At the PBEsol level, tetragonal NdCo₂Ge₂ (space group I4/mmm) (remark: not the ground state) shows a calculated bandgap of 0.00 eV.
According to LDA, a two-dimensional crystal of monoclinic Ge₂BiSb₃Te₈ (space group Pm) (thickness 1 layer) has a calculated bandgap of 0.31 eV.
According to HSE06@PBE, a two-dimensional crystal of orthorhombic SnGeSeTe (space group Pmc2₁) (thickness 1 layer) has a calculated bandgap of 1.15 eV.
At the PBE level, orthorhombic TiSnO₄(010) (space group Cmmm) (10.1 Å thick) shows a calculated bandgap of 1.49 eV.
According to PBE, hexagonal LaH₂F(112̄0) (space group P6/mmm) (4.1 Å thick) has a calculated bandgap of 3.26 eV.
According to HSE06+D3(BJ), monoclinic Sc₅AlN₆(100) (space group C2/m) (6.6 Å thick) has a calculated bandgap of 1.54 eV.
According to RPBE, tetragonal ordered K₀.₅Na₀.₅Au(110) (space group P4/mmm) (5.3 Å thick) has a calculated bandgap of 0.22 eV.
At the PBE+D3(BJ) level, Sn3SiGe2C2 (space group Cmm2) shows a calculated bandgap of 0.00 eV.
At the HSE06@PBE level, trigonal YLuO₃(112̄0) (space group P3m1) (7.2 Å thick) shows a calculated bandgap of 4.35 eV.
According to PBEsol, orthorhombic Na₂MgCl₄ (space group Pbam) has a calculated bandgap of 4.93 eV.
According to PBE+D3, the (11-20) surface of InGaAlSb3 (space group P3m1) (6.7 Å film) (remark: doubtful: so small a gap may close between the k-points) has a calculated bandgap of 0.07 eV.
According to PBE, orthorhombic ordered Sn₀.₅Ge₀.₅O₂ (space group Pmn2₁) has a calculated bandgap of 0.80 eV.